First-principles data

We ran HSE06 on Ca_Al–Zr_Al in corundum (aluminum(III) oxide) (charge +2, spin 1, about C1 symmetry, nucleus: Ca with 6 O at 2.06 to 2.37 Å, part of the defect, 4.08 Å from the atom with the most spin) (remark: the isotropic part lacks core polarization) and found that its ⁴³Ca principal hyperfine constant A1 (smallest in magnitude) is -9.64 MHz, its principal ⁴³Ca hyperfine coupling of middle magnitude is -12.5 MHz and its ⁴³Ca hyperfine tensor eigenvalue of largest absolute value is -16.4 MHz.